Simulation summary

NiPt$_{4}$Ba$_{2}$Ge$_{3}$ (P$\bar{4}$m2, tetragonal), Ni$_{\mathrm{Ge}}^{0}$ center (4-fold site), 30-atom cell
functional: r2SCAN meta-GGA
mean outward shift of the defect site's first shell of neighbours: 0.079 Å
largest shift of a host atom: 0.237 Å

MoSSe (Pnnm, orthorhombic), 2D sheet, 2 layers
functional: r²SCAN+D3(BJ)
theoretical smallest direct gap: 1.647 eV

HgBe$_{2}$CdTe$_{4}$ (I$\bar{4}$2m, tetragonal)
functional: vdW-DF2
bulk modulus: 38 GPa

Al$_{2}$Zn$_{4}$Ca (I4/mmm, tetragonal)
functional: GGA-PBEsol
remark: without LO-TO splitting
highest zone-center phonon: 428 cm-1

Sc5Te3 (P63/mcm), Mo substituting for Sc (5-fold site), 1 in 20
functional: r2SCAN meta-GGA
density of states within about 0.4 eV of the Fermi level: 0.810 states/eV per atom

AgAuPdSc (I$\bar{4}$m2, tetragonal), Au$_{\mathrm{Sc}}^{0}$ center, 32-atom cell
functional: r²SCAN+SOC
density of states within about 0.4 eV of the Fermi level: 0.404 states/eV per atom

Pd$_{2}$CoGe$_{8}$ (P$\bar{1}$, triclinic)
functional: r2SCAN meta-GGA
theoretical band gap: 0.00 eV

Fe$_{3}$W$_{2}$Si (P6$_{3}$/mmc, hexagonal)
functional: MACE-MPA-0 (machine-learned potential)
lowest optical phonon at the zone centre (negative if imaginary): 81.68 cm⁻¹

AuAgCa$_{2}$As$_{2}$ (P$\bar{6}$m2, hexagonal)
functional: r²SCAN+SOC
density of states within about 0.2 eV of the Fermi level: 0.018 states/eV per atom

HgCd$_{4}$SeTe$_{4}$ (Imm2, orthorhombic)
functional: MS1
electron effective mass: 0.04 m_e

Al$_{7}$Ag$_{4}$ (P1, triclinic), Mg$_{\mathrm{Ag}}$ center (site 2 of 4), 1 in 12
functional: r2SCAN meta-GGA
lattice constant a: 4.003 Å
lattice constant b: 6.453 Å
lattice constant c: 7.515 Å
mean distance from the doped site to its 12 nearest neighbours: 2.881 Å
change in volume per atom: 0.583 %

Al$_{5}$Ga$_{3}$P$_{8}$ (Amm2, orthorhombic)
functional: PBEsol+D3(BJ)
theoretical widest gap near the Fermi level: 1.456 eV
theoretical gap between filled and empty levels: 1.456 eV

GdSeO$_{3}$Cl (Pnma, orthorhombic), F$_{\mathrm{O}}$ center (2-fold site), 1 in 12
functional: rMS-RPBEl
net spin moment of the cell: 29 μB
largest spin moment on one atom: 6.818 μB

Sn$_{3}$CuAu$_{2}$ (Cmcm, orthorhombic), Pt$_{\mathrm{Au}}$ center, 12.5% Pt
functional: GGA-PBEsol
density of states within about 0.4 eV of the Fermi level: 0.367 states/eV per atom

Mn$_{4}$YSi$_{2}$ (Cmmm, orthorhombic), Y$_{\mathrm{i}}^{0}$ center, 28-atom cell, from the pure elements
functional: DFT-LDA
remark: doubtful: it includes the strain energy of another functional's geometry
formation energy: 5.41 eV

tin disulfide (SnS$_{2}$) (C2/m, monoclinic), Bi$_{\mathrm{S}}$ center, 1 in 24
functional: r²SCAN+D3(BJ)
lattice constant a: 10.71 Å
lattice constant b: 6.466 Å
lattice constant c: 6.168 Å
mean distance from the doped site to its 2 nearest neighbours: 2.883 Å
change in volume per atom: 2.005 %

lead sesquioxide (Pb$_{2}$O$_{3}$) (R$\bar{3}$, rhombohedral), (11$\bar{2}$0) face, 11.5 Å film
functional: DFT-LDA
ionization potential: 6.27 eV

IrTi$_{4}$Zr (C2/m, monoclinic), (010) face, 9.0 Å film
functional: SG4
theoretical band gap: 0.00 eV

Ti$_{2}$WSi$_{2}$C$_{5}$ (R3m, rhombohedral), B$_{\mathrm{C}}$ center (site 3 of 5), 1 in 20
functional: HSE06 hybrid DFT
substitution energy: 1.90 eV

PtRhGe (F$\bar{4}$3m, cubic), Pt$_{\mathrm{Rh}}^{0}$ center, 24-atom cell, from the pure elements
functional: r²SCAN-L
remark: doubtful: it includes the strain energy of another functional's geometry
formation energy: 0.14 eV

Ir$_{3}$Na$_{3}$Cs$_{6}$O$_{2}$Cl$_{16}$ (P1, triclinic), close pair
functional: optPBE-vdW
remark: doubtful: it includes the strain energy of another functional's geometry
interaction energy of the pair (negative for attraction): -0.356 eV

NbPbO$_{3}$ (Pm$\bar{3}$m, cubic), V$_{\mathrm{Pb}}^{0}$ center, 40-atom cell, from the pure elements
functional: GGA-PBEsol
formation energy: -1.64 eV

FeTaGe (P$\bar{6}$2m, hexagonal)
functional: r2SCAN meta-GGA
volume: 13.9 Å³/atom

bcc vanadium
functional: r²SCAN+SOC
density of states within about 0.4 eV of the Fermi level: 1.611 states/eV per atom

cubic AlNaCs$_{2}$F$_{6}$ (Fm$\bar{3}$m, cubic), (110) face, 12.1 Å film
functional: HSE06 hybrid DFT
theoretical smallest direct gap: 7.076 eV

La4H8Br3Cl (Pm)
functional: vdW-DF-cx
remark: doubtful: it includes the strain energy of another functional's geometry
formation energy: -1.33 eV/atom

PtZrS$_{3}$Se (P3m1, trigonal), Cl$_{\mathrm{S}}$ center (site 3 of 3), 1 in 12
functional: HSE06+D3(BJ)
theoretical widest gap near the Fermi level: 0.722 eV
theoretical gap between filled and empty levels: 0.000 eV

Cr$_{3}$Nb$_{2}$Ta$_{2}$ (P3m1, trigonal)
functional: PET-OMat-S (machine-learned potential)
shear modulus (Hill average): 81.91 GPa
Young's modulus (Hill average): 218.0 GPa
highest zone-centre vibration of the computed cell: 308.7 cm⁻¹
energy of mixing from Ta4Cr3 and Nb4Cr3 in the P6/mmm structure: 0.023 meV/atom
Poisson's ratio (Hill average): 0.331
longitudinal speed of sound in a polycrystal: 5.497 km/s

ZnAuTi$_{4}$C$_{2}$ (P$\bar{6}$m2, hexagonal), Si$_{\mathrm{C}}$ center, 1 in 8
functional: r2SCAN meta-GGA
density of states within about 0.4 eV of the Fermi level: 0.660 states/eV per atom

Ti$_{4}$SiN$_{2}$ (Cmcm, orthorhombic)
functional: GGA-PBEsol
volume: 11.9 Å³/atom

Pd$_{2}$Se$_{3}$, 2D sheet
functional: r2SCAN meta-GGA
lattice constant a: 5.942 Å
lattice constant b: 6.054 Å
height between the outermost atoms: 3.821 Å

Sb$_{6}$Se$_{4}$Te$_{5}$ (P$\bar{1}$, triclinic), V$_{\mathrm{Se}}^{0}$ center (6-fold site), 30-atom cell, from the pure elements
functional: r²SCAN+rVV10+SOC
remark: doubtful: it includes the strain energy of another functional's geometry
formation energy: 1.66 eV